Simulation summary

InAl2P3 (Cc) by r2SCAN (remark: signs depend on the cell's orientation) => SHG coefficient d33 32.8 pm/V, SHG coefficient d11 -23.2 pm/V, SHG coefficient d12 23.2 pm/V, SHG coefficient d32 -16.1 pm/V, SHG coefficient d31 -16.0 pm/V, SHG coefficient d13 0.46 pm/V
In4Sn3O12 (P1) by r2SCAN (remark: signs depend on the cell's orientation) => SHG coefficient d22 0.12 pm/V, SHG coefficient d32 0.09 pm/V, SHG coefficient d23 -0.03 pm/V, SHG coefficient d31 -0.01 pm/V
KBe2(BO3)F2 (R32) by r2SCAN (remark: signs depend on the cell's orientation) => SHG coefficient d11 -0.54 pm/V
MgCdO2 (I-42d) by r2SCAN (remark: signs depend on the cell's orientation) => SHG coefficient d14 -6.67 pm/V
BiAs2S4 (P1) by r2SCAN (remark: signs depend on the cell's orientation) => SHG coefficient d11 -12.5 pm/V, SHG coefficient d13 11.9 pm/V, SHG coefficient d14 4.81 pm/V, SHG coefficient d16 4.26 pm/V
ScGeNbO6 (P4_2nm) by r2SCAN (remark: signs depend on the cell's orientation) => SHG coefficient d33 -7.28 pm/V, SHG coefficient d31 -2.02 pm/V
LaBi5O9 (Cm) by r2SCAN (remark: signs depend on the cell's orientation) => SHG coefficient d12 11.5 pm/V, SHG coefficient d11 11.5 pm/V, SHG coefficient d13 11.2 pm/V, SHG coefficient d33 5.26 pm/V, SHG coefficient d31 -2.37 pm/V, SHG coefficient d32 1.41 pm/V
Li2SrGeS4 (I-42m) by r2SCAN (remark: signs depend on the cell's orientation) => SHG coefficient d14 -7.15 pm/V
PbReO4Cl (Pmn21) by r2SCAN (remark: signs depend on the cell's orientation) => SHG coefficient d31 -2.43 pm/V, SHG coefficient d32 -0.73 pm/V, SHG coefficient d33 -0.38 pm/V
Ag3VSe4 (P-43m) by r2SCAN (remark: signs depend on the cell's orientation) => SHG coefficient d14 3.71 pm/V
LaInGeS4 (P2_1) by r2SCAN (remark: signs depend on the cell's orientation) => SHG coefficient d23 10.3 pm/V, SHG coefficient d22 -6.97 pm/V, SHG coefficient d14 -6.35 pm/V, SHG coefficient d16 6.32 pm/V
barium tetragermanate (P321) by r2SCAN (remark: signs depend on the cell's orientation) => SHG coefficient d11 -0.29 pm/V
CsC4O3SF9 (P2_1) by r2SCAN (remark: signs depend on the cell's orientation) => SHG coefficient d23 0.24 pm/V, SHG coefficient d14 0.05 pm/V, SHG coefficient d22 -0.02 pm/V, SHG coefficient d16 -0.01 pm/V
beta-silver mercury iodide by r2SCAN (remark: signs depend on the cell's orientation) => SHG coefficient d14 30.9 pm/V, SHG coefficient d31 -5.29 pm/V
Hf3O3N2 (Cm) by r2SCAN (remark: signs depend on the cell's orientation) => SHG coefficient d13 4.08 pm/V, SHG coefficient d11 -2.60 pm/V, SHG coefficient d12 -2.54 pm/V, SHG coefficient d32 -2.35 pm/V, SHG coefficient d33 1.96 pm/V, SHG coefficient d31 0.53 pm/V
Mg2InPN4 (Pmn21) by r2SCAN (remark: signs depend on the cell's orientation) => SHG coefficient d31 3.30 pm/V, SHG coefficient d33 -2.83 pm/V, SHG coefficient d32 0.75 pm/V
ZrTi2O6 (Cm) by r2SCAN (remark: signs depend on the cell's orientation) => SHG coefficient d11 -8.03 pm/V, SHG coefficient d32 -7.54 pm/V, SHG coefficient d33 -2.83 pm/V, SHG coefficient d12 -1.03 pm/V, SHG coefficient d13 0.50 pm/V, SHG coefficient d31 -0.27 pm/V
BaAg2GeS4 (I222) by r2SCAN (remark: signs depend on the cell's orientation) => SHG coefficient d14 -9.91 pm/V
RbGeIO6 (P312) by r2SCAN (remark: signs depend on the cell's orientation) => SHG coefficient d22 -1.14 pm/V
ZrNbO4F (P222_1) by r2SCAN (remark: signs depend on the cell's orientation) => SHG coefficient d14 1.28 pm/V
WMo2Se4S2 (P3m1) by r2SCAN (remark: signs depend on the cell's orientation) => SHG coefficient d22 -12.7 pm/V, SHG coefficient d33 5.71 pm/V, SHG coefficient d31 -2.34 pm/V
Aurivillius-phase calcium bismuth tantalate (Cmc2_1) by r2SCAN (remark: signs depend on the cell's orientation) => SHG coefficient d33 -5.36 pm/V, SHG coefficient d32 -2.05 pm/V, SHG coefficient d31 -0.06 pm/V
HZO (I4_1md) by r2SCAN (remark: signs depend on the cell's orientation) => SHG coefficient d33 0.05 pm/V, SHG coefficient d31 0.03 pm/V
KNdGeS4 (P2_1) by r2SCAN (remark: signs depend on the cell's orientation) => SHG coefficient d22 7.80 pm/V, SHG coefficient d16 -2.46 pm/V, SHG coefficient d23 -2.23 pm/V, SHG coefficient d14 0.38 pm/V